Computed values

rev-vdW-DF2 run on RhO(CH2CHCH2)* → RhO* + CH2CHCH2* on Rh(211) finished: length of the breaking Rh-C bond in the transition state = 3.38 Å, magnitude of the imaginary vibrational wavenumber at the saddle point, slab kept rigid = 77 cm⁻¹, net charge on the adsorbate at the saddle point (Bader partitioning) = -0.69 e, ZPVE correction to the forward barrier height = 0.00 eV